Simulation summary

| Crystal | Space group | Case | Method | Remark | Result |
|---|---|---|---|---|---|
| a free-standing (011) film of 8 cation layers cut from monoclinic (P21/c) Hf0.5Zr0.5O2 | - | Hf and Zr in alternate planes, in-plane lattice relaxed, with areas as cut, bare | LDA on r²SCAN+rVV10 geometries | not checked against measurements | surface energy (mean of both faces) 1.73 J/m²; energy relative to the bulk monoclinic (P21/c) phase 508.5 meV per cation; magnitude of the difference between its faces' vacuum levels 0.01 eV |
| M-phase (P21/c) HfO2 (-101) film with 8 layers of metal ions and vacuum on both sides | - | surface oxygen replaced by fluorine (2 F per O), 2 O exchanged per side per 35 Å² | r²SCAN on r²SCAN+rVV10 geometries | not checked against measurements | surface energy (mean of both faces, relative to the crystal and free HF and H2O at 0 K) -0.53 J/m²; energy relative to the bulk monoclinic (P21/c) phase and free HF and H2O at 0 K -143.8 meV per cation; energy change from the bare film (per O replaced by 2 F, taking up HF and giving off H2O, negative if favorable) -2.324 eV; magnitude of the difference between its faces' vacuum levels 0.00 eV |
| M-phase (P21/c) ZrO2 (111) film with 3 layers of metal ions and vacuum on both sides | - | 49 Å² surface cell, 4 H2O added to each of the top and bottom faces | one-shot HSE06 on r²SCAN+rVV10 orbitals and geometries | the same calculation in r2SCAN+rVV10 missed its lab check | surface energy (mean of both faces, relative to the crystal and free H2O at 0 K) -0.08 J/m²; energy change from the bare film (per H2O taken up, negative if favorable) -1.006 eV |
| isolated slab of 6 cation layers cleaved from bulk brookite TiO2 parallel to (100) | - | top and bottom surfaces each with 1 HCl added per 28 Å², Miller indices of the 9.2 × 5.4 × 5.1 Å cell | r²SCAN+rVV10 | not checked against measurements | surface energy (mean of both faces, relative to the crystal and free HCl at 0 K) 0.56 J/m²; energy change from the bare film (per HCl taken up, negative if favorable) -1.414 eV |
| Rh2Si | Pnma | (111) surface, outer planes as cut: Si/Si/Rh/Rh at depths of 0.0/0.2/0.3/0.5 Å, axes: 5.5 × 3.9 × 7.4 Å | RPBE//rev-vdW-DF2 | not checked against measurements | surface energy (at mid-range chemical potentials) 1.85 J/m² |